Simulation summary

[r²SCAN] YSc7O8 in Fm-3m: computed band-gap energy = 0.00 eV
[r²SCAN] Sc3Ni2AuSnSb2 in P3m1: computed band-gap energy = 0.17 eV
[GGA-PBEsol] CaThV2O8 in I-4, tetragonal: formation energy = -3.01 eV atom⁻¹
[r²SCAN+rVV10] LiDy2TaO6 in P21/c, monoclinic: average volume per atom = 11.6 A^3/atom
[r²SCAN+rVV10] Li3SnGe2 in Cmmm, orthorhombic, (100) face: surface energy per unit area = 0.65 J m-2
[HSE] KSe2 in Cmc21: computed minimum direct band gap = 1.13 eV, computed energy gap including spin-orbit interaction = 1.13 eV
[HSE] ordered PbZr0.75Ti0.25O3 in Pm, monoclinic: ε_s = 64.1 [lab value: PbZr0.75Ti0.25O3 (alloy): static permittivity = 380 (ceramic, doped with 1 mol% Nb2O5)]
[r²SCAN] Zr3N2 in Pnma, orthorhombic: principal plasma energy ratio ħω_p,mid/ħω_p,max = 0.78, planar-surface α_s = 42 %, visible light transmittance of a film 10 nm thick = 22 %, −ε_1/ε_2 at 532 nm = 0.13, 532 nm reflectivity = 56 %, absolute reflectance anisotropy between polarizations at 532 nm = 6 points